Simulation summary

Calculations on vanadium replacing Ge in rutile GeO2 (#136) (charge 0, spin 1/2, about D2h symmetry, nucleus: Ge with 6 O at 1.87 to 1.92 Å, 2.89 Å from the atom with the most spin, mean of 2 alike) with r2SCAN on HSE06 geometries yield a ⁷³Ge NQCC (eQV_zz/h) of -17.9 MHz and an atomic spin population (Voronoi partitioning) of 0.011 electrons.